Calculations on near-interfacial V_O defect with one N atom added, a-SiO$_{2}$ on a-InGaZnO$_{4}$ (2.2 Å into the a-InGaZnO$_{4}$ from interface 1) with HISS (remark: one site in one model; a metastable level in HSE06; includes a wider rearrangement of the stack; the same calculation in HSE06 missed its lab check) yield a trap energy E$_{T}$ − E$_{V}$ for the +1/0 transition, with respect to the a-InGaZnO$_{4}$ valence band of 1.87 eV.